First-principles data

1. YMnAl3 (Pm-3m): DFT-r2SCAN density of electronic states g(E) within roughly 0.4 eV on either side of the Fermi level 0.340 states/eV per atom, GH 47.28 GPa, VRH-averaged elastic modulus E 121.6 GPa, elastic stiffness coefficient c11 258.1 GPa, elastic stiffness coefficient c12 12.86 GPa, elastic stiffness coefficient c44 21.77 GPa
2. orthorhombic Al4CuNiCo2 (Amm2), In(Al) defect (site 1 of 2), 1 of 16 replaced: DFT (LDA) density of electronic states g(E) within roughly 0.4 eV on either side of the Fermi level 0.514 states/eV per atom
3. tetragonal GaRh5S8 (I-4m2), O(i)^× defect, 28 atoms per supercell: HSE12s (remark: doubtful: the run may have ended in a false, metastable or unconverged electronic or spin state) density of electronic states g(E) within roughly 0.4 eV on either side of the Fermi level 0.265 states/eV per atom
4. hexagonal Co5Ge3 (P63/mcm): optPBE-vdW density of electronic states g(E) within roughly 0.4 eV on either side of the Fermi level 1.051 states/eV per atom, spin polarization near EF -49.15 %, largest local spin magnetic moment μ_spin 0.731 μ_B
5. Sc2Ir5B2Si (P4/mbm), neutral Sc-on-Ir antisite (4-fold site), 40-atom cell: optB88-vdW density of electronic states g(E) within roughly 0.4 eV on either side of the Fermi level 0.288 states/eV per atom
6. tetragonal MoTaN (P4/nmm), Mn(Ta) defect, 1 of 8 replaced: PBEsol+SOC density of electronic states g(E) within roughly 0.4 eV on either side of the Fermi level 0.336 states/eV per atom, total spin magnetic moment of the cell 3.866 μ_B, largest local spin magnetic moment μ_spin 3.647 μ_B, magnitude of the largest atomic orbital magnetic moment 0.021 μ_B
7. Hf5ZnSb3 (P63/mcm), In substituting for Sb, 16.7% In: r2SCAN+SOC density of electronic states g(E) within roughly 0.4 eV on either side of the Fermi level 0.475 states/eV per atom
8. theta-manganese mononitride (I4/mmm), Mg(Mn) defect, 1 of 16 replaced: DFT-PBEsol density of electronic states g(E) within roughly 0.4 eV on either side of the Fermi level 0.514 states/eV per atom, spin polarization near EF 0.32 %, total spin magnetic moment of the cell 4.279 μ_B, largest local spin magnetic moment μ_spin 2.798 μ_B
9. Hf3Ir2CuAl3 (P31m), Au substituting for Ir, 1 in 6: DFT-HSE06 density of electronic states g(E) within roughly 0.4 eV on either side of the Fermi level 0.186 states/eV per atom
10. WCo4NiSi9 (R3m), neutral Co vacancy (site 1 of 4), 45-atom cell: DFT-HSE06 density of electronic states g(E) within roughly 0.4 eV on either side of the Fermi level 0.253 states/eV per atom
11. orthorhombic Au3Ba2Si (Pmm2), V(Au)^× defect (next to 2 Si), 24 atoms per supercell: TM density of electronic states g(E) within roughly 0.4 eV on either side of the Fermi level 0.604 states/eV per atom
12. hexagonal In3Ca (P63/mmc), B(i)^× defect, 24 atoms per supercell: r2SCAN+SOC density of electronic states g(E) within roughly 0.4 eV on either side of the Fermi level 0.449 states/eV per atom
13. Si2CGe (Pmc21): DFT-PBEsol density of electronic states g(E) within roughly 0.4 eV on either side of the Fermi level 0.118 states/eV per atom
14. 211 MAX phase vanadium aluminum carbide: DFT-PBEsol density of electronic states g(E) within roughly 0.4 eV on either side of the Fermi level 0.539 states/eV per atom
15. L12 trinickel aluminide, Pb(Ni) defect, x_Pb = 8.33%: AM05 (remark: doubtful: the average over energy may be far from the value at the Fermi level itself, and can even change the other way) density of electronic states g(E) within roughly 0.4 eV on either side of the Fermi level 0.668 states/eV per atom
16. Ta3Nb2VC6 (P3m1), Sc substituting for Ta (site 2 of 3), 1 in 12: r2SCAN+SOC (remark: doubtful: the cells may differ in a second way, such as a distortion that only some of them made, so their differences needn't come from the stated change) density of electronic states g(E) within roughly 0.4 eV on either side of the Fermi level 0.348 states/eV per atom
17. monoclinic V3Zn2O8 (C2/m): DFT-PBEsol density of electronic states g(E) within roughly 0.4 eV on either side of the Fermi level 0.467 states/eV per atom, spin polarization near EF 48.16 %, largest local spin magnetic moment μ_spin 0.734 μ_B
18. orthorhombic MoNbHf4N6 (Amm2): optB88-vdW density of electronic states g(E) within roughly 0.4 eV on either side of the Fermi level 0.330 states/eV per atom
19. orthorhombic Cu2Pb3SrO4F4 (Amm2): DFT-HSE06 density of electronic states g(E) within roughly 0.4 eV on either side of the Fermi level 0.093 states/eV per atom
20. trigonal Mo3V8Hf (P3m1): r2SCAN+SOC density of electronic states g(E) within roughly 0.4 eV on either side of the Fermi level 0.742 states/eV per atom
21. Mg4Pt2Ag5Pd (Cm): SCAN+rVV10 density of electronic states g(E) within roughly 0.4 eV on either side of the Fermi level 0.306 states/eV per atom
22. tetragonal CoRuZrSc (P4mm), La(Sc) defect, 1 of 8 replaced: DFT-PBEsol density of electronic states g(E) within roughly 0.4 eV on either side of the Fermi level 0.544 states/eV per atom, total spin magnetic moment of the cell 0.000 μ_B, largest local spin magnetic moment μ_spin 0.000 μ_B
23. rhombohedral ZnAgPdBa (R3m): MGGAC density of electronic states g(E) within roughly 0.4 eV on either side of the Fermi level 0.408 states/eV per atom
24. trigonal WNbSe3Te (P3m1): optB88-vdW density of electronic states g(E) within roughly 0.4 eV on either side of the Fermi level 0.520 states/eV per atom